HgZnSiSe2S2 (space group P-4, no. 81), superlattice, 2/2 stacking / PBEsol / harmonic mean of the directional hole effective masses 0.578 m₀
ordered CaTe0.5Se0.5 (space group P4/nmm, no. 129), superlattice, 4/4 stacking / PBEsol / calculated VBM–CBM gap 1.36 eV
ordered LaAl0.5Ga0.5O3 (space group P4/mmm, no. 123), superlattice, 1/1 stacking / GW (G0W0@PBE) / calculated VBM–CBM gap 4.72 eV
Mg6O4SeS (space group P-3m1, no. 164), superlattice, 1/1 stacking / SevenNet-l3i5 (machine-learned potential) / elastic tensor component C44 49.83 GPa
CrPI, 2D form, parallel-stacked bilayer with P in the hollow position / rSCAN / magnetization M 0.67 μB per atom
GeBrI, sheet, two layers, turned 180°, I over I / HSE06 / calculated VBM–CBM gap 2.70 eV
ordered PtGe0.5Si0.5 (space group Pmn21, no. 31) / PBEsol (remark: doubtful: it includes the strain energy of another functional's geometry) / ΔE_f -0.60 eV per atom
NiPtFe2 (space group P4/mmm, no. 123), superlattice, 1/1 stacking / PBE / magnetization M 1.64 μB per atom
WSiGe (space group Cmmm, no. 65), superlattice, 1/1 stacking / LDA / ΔE_f -0.21 eV per atom
ordered Ge0.5Sn0.25Si0.25O2 (space group P1, no. 1), superlattice, 1/1 stacking / MACE-MPA-0 (machine-learned potential) / Hill shear modulus 22.66 GPa / Young's modulus (Voigt–Reuss–Hill average) 47.50 GPa / highest Gamma-point phonon wavenumber of the calculated cell 993.8 cm⁻¹ / ν_VRH 0.048 / v_L (polycrystal) 3.740 km/s / isotropic aggregate V_S 2.576 km/s
FeNiB2 (space group Pmn21, no. 31) / PBE / average DOS within approximately ±0.4 eV of the Fermi level 0.487 states/eV per atom
Ir4Pd3Au3 (space group Pmmm, no. 47), superlattice, 1/1 stacking / MACE-MPA-0 (machine-learned potential) / ΔE_f 0.30 eV per atom
AsSbSe2Te, 2D form / LDA / calculated VBM–CBM gap 0.74 eV
ordered W0.5Mo0.5PSb (space group Cm, no. 8) / LDA+SOC / average DOS within approximately ±0.4 eV of the Fermi level 0.461 states/eV per atom
MoTaSe2S2 (space group P-6m2, no. 187), superlattice, 2/2 stacking / rev-vdW-DF2 / calculated VBM–CBM gap 0.00 eV
TiAlW4 (space group Cmmm, no. 65), superlattice, 1/1 stacking / PBE / ΔE_f -0.01 eV per atom
ordered Si0.375Ge0.375Sn0.25 (space group Pc, no. 7), superlattice, 2/2 stacking / MACE-MPA-0 (machine-learned potential) / bulk modulus B 64 GPa
SnS2, sheet, two layers, parallel, S over Sn / LDA / conduction band minimum below the vacuum level 5.65 eV
HfSTe, sheet, two layers, turned 180°, Te over Hf / LDA (remark: doubtful) / E_vac − E_F 5.04 eV
AlInB2Sb4 (space group P-4m2), 2 + 2 superlattice / PBE+D3(BJ) / volume 24.6 Å3/atom
ordered K0.5Na0.5LiTe (space group Pmma, no. 51), superlattice, 1/1 stacking / LDA / volume 25.6 Å3/atom
ZrSnSe2S2 (space group P2/m, no. 10), superlattice, 2/2 stacking / r²SCAN+D3(BJ) / average distance from S to its 3 nearest neighbors 2.590 Å / average distance from Se to its 3 nearest neighbors 2.695 Å
Cr4CN3 (space group Cmmm, no. 65) / LDA (remark: not the ground state; doubtful: it includes the strain energy of another functional's geometry) / ΔE_f -0.45 eV per atom
LaAgO2 (space group R-3m) / SevenNet-0 (machine-learned potential) / volume 19.8 Å3/atom